DFT results

Q: What does GGA-PBEsol give for the band of the bend of SiH bonded to Cl and two Si (mixed with the wag of SiH2 bonded to two Si; the lower in wavenumber of 2 such; one mode per cell) at the reacting site before the step Cl* + H* → HCl(g) (with one atom from each of two neighbouring top atoms that aren't dimerised (SiH-Cl and SiH-H); each site atom also has an outer H) on Si(001)-(2×1) surface terminated with hydrogen except at the reaction site (cell area 2.4 nm²)?
A: The ω_harm is 608 cm^-1.